Simulation summary

HfAs (No. 160), Hf_i (q = 0), supercell of 28 atoms by HSE06 -> density of states within about 0.4 eV of the Fermi energy 0.333 states/eV per atom
V6IrAl (No. 200), neutral vanadium antisite on the iridium site, supercell of 32 atoms by LDA -> density of states within about 0.4 eV of the Fermi energy 0.990 states/eV per atom
Mg3Y3AgCuZn (No. 143), Sn_Zn, 1 in every 6 substituted by PBEsol -> density of states within about 0.4 eV of the Fermi energy 0.816 states/eV per atom
HfWTi2O8 (No. 21), V_Ti (q = 0), supercell of 36 atoms by LDA -> density of states within about 0.4 eV of the Fermi energy 0.374 states/eV per atom, DOS spin polarization near EF 8.51 %, total spin moment ms of the cell 0.532 μ_B, maximum site-projected spin moment 0.206 μ_B